Simulation summary

crystal; symmetry; functional; computed E_g [eV]
MgZr4Cu; P4/mmm; HSE06 hybrid DFT; 0.00